r²SCAN gives AgGeS2 (Pmn21) a density of states at the Fermi energy of 0.21 per eV per atom.